Simulation summary

Calculations on a VPd(100) slab (space group P4/nmm) (film 18.3 angstroms in thickness) with HSE06 (remark: doubtful: a missing or small moment may come from starting with too little spin, or none) yield a density of states N(E) averaged over approximately EF ± 0.2 eV of 0.624 states/eV per atom.

With r2SCAN, we obtain for a Hf_Zr center in ZrNi₂Al₅ (space group I4/mmm) (1 of 5 replaced) a ΔE_sub of 0.37 eV.

Calculations on TaNb₂Al (space group P4/mmm) with PBEsol yield a formation energy per atom of -0.16 eV/atom.

Calculations on a neutral Oᵢ center in Ti₃VO₈ (space group Immm) (simulation box of 36 atoms) with PBEsol yield a largest host-atom relaxation distance of 0.486 Å.